Simulation summary

Within r²SCAN with HSE06 band edges, a Si(Ga) center in ordered AgIn0.5Ga0.5S2 (I-4) (in the growth that favours it most) is found to have a formation energy at the VBM for charge state +1 of -0.67 eV and a formation energy at the VBM for charge state 0 of 1.13 eV.

The (001) face of ruthenium monosilicide (RuSi) (Immm) (outermost layer Ru, subsurface 2 Si) was studied in r²SCAN, where its out-of-plane displacement of outer ruthenium atoms (positive away from the slab centre) equals -0.22 angstrom.

Within PBE0, a P(Si) center in disilicon dinitride oxide (Si2N2O) (Cmc21) (remark: some electrons of P_Si(-3) may be the host's own) is found to have a metastable (2-/3-) CTL above the VBM of 6.05 eV.

Within r²SCAN, Y2NiRu(100) (P4/mmm) (outermost layer 2 Y, subsurface NiRu) is found to have a work function Φ of 3.2 eV.

Y4TiO4Se4(001) (C2/m) (outermost layer O, subsurface 2 Y, from the bulk band edges) was studied in HSE06, where its ionization potential (IP) equals 5.2 eV.

Within r²SCAN+rVV10, the (0001) face of arsenic monoselenide (AsSe) (P-3m1) (outermost layer Se, subsurface As, Se, As, Se and As) is found to have a cleavage energy of 21.1 meV Å⁻² and a mean in-plane tensile surface stress of 0.2 N/m.

Within r²SCAN with HSE06 band edges, a H(i) center in Sr2CuO2Br (R-3m) (in the growth that favours it most) is found to have a formation energy at the VBM for charge state +1 of -0.14 eV, a formation energy at the VBM for charge state 0 of 1.86 eV and a formation energy at the VBM for charge state -1 of 4.62 eV.

Within r²SCAN+rVV10, Sr2RhCu (R3m) is found to have a d_NN(Rh–Cu) of 2.45 angstrom, a d_NN(Sr–Cu) of 3.14 angstrom and a d_NN(Sr–Rh) of 3.14 angstrom.

A K(Ba) center in BaSb2Se4 (P21/c) (site 4e at 0.16 0.19 0.11, in the growth that favours it most) was studied in r²SCAN+rVV10 with HSE06 band edges (remark: further charges may be stable), where its formation energy at the VBM for charge state -1 equals 0.42 eV.

Within HSE06, Al(Sn)-In(Sn) in rutile tin(IV) oxide (remark: the host may rearrange around Al_Sn–In_Sn(+1)) is found to have an E_b (Al(Sn)¹⁺ + In(Sn)⁰ → (Al(Sn)-In(Sn))¹⁺, positive means attraction) of 1.09 eV.

CaSc3Rh4(01-12) (R-3m) (outermost layer half a plane of Sc, subsurface 2 Rh) was studied in r²SCAN, where its mean in-plane tensile surface stress equals 0.5 N/m.

Within r²SCAN with HSE06 band edges, a Vac(Pb) center in tetragonal perovskite lead(II) titanate (in the growth that favours it most) (remark: further charges may be stable) is found to have a formation energy with the Fermi level at midgap of 0.35 eV.

Within r²SCAN, Ce2Ni5B4(001) (C2/m) (outermost layer half a plane of Ni, subsurface Ce) is found to have a γ_surf of 1.4 J/m^2.

As measured, U3Si (I4/mcm) has a band gap of 0 eV (metallic, no gap). tetragonal triuranium silicide was studied in r²SCAN, where its calculated E_g equals 0.0 eV.

The (001) surface of La6Sn2Si (Amm2) (ending in 2 La over 2 Sn) was studied in r²SCAN, where its work function Φ equals 2.7 eV.

C on Si's site next to C on Si's site in α-quartz SiO2 (P3221) was studied in HSE06 (remark: C_Si–C_Si(0) may not be converged), where its E_b (C(Si)⁰ + C(Si)⁰ → (C(Si)-C(Si))⁰, positive means attraction) equals -0.57 eV.